Crystal & Space group & System & Theory & Remark & Surface energy [J/m2] \\
\hline
Mg2In3(0 1 0) & Cmmm & - & r2SCAN+rVV10 & - & 0.72 \\
AgCd2GaTe4 & I-42m & (001) surface & r2SCAN+rVV10 & - & 0.45 \\
BaBeHF3(0 0 1) & Pnma & - & r2SCAN meta-GGA & - & 0.42 \\
Au2Mo4S9(0 0 1) & P21 & - & r2SCAN+rVV10 & - & 0.19 \\
Na2Sc6S9 & P-31m & (2-1-12) surface & r2SCAN meta-GGA & - & 0.53 \\
PbGe51 & R3 & (2-1-13) surface & r2SCAN meta-GGA & may be polar & 1.14 \\
BaCaMgMoO6(01-15) & R3 & - & r2SCAN meta-GGA & may be polar & 1.11 \\
Nb3IrAl2(0001) & P6/mmm & - & r2SCAN meta-GGA & - & 2.37 \\
Mg6AgGa3(3 1 -1) & P21/m & - & r2SCAN meta-GGA & - & 0.69 \\
ScTi2Ru4Bi(1 0 0) & I4/mmm & - & DFT (PBEsol) & - & 2.17 \\
pyrochlore Dy2Ge2O7(3 3 1) & - & - & r2SCAN meta-GGA & may be polar & 1.59 \\
BeGaAlO4(1 1 0) & Imma & - & r2SCAN meta-GGA & - & 1.40 \\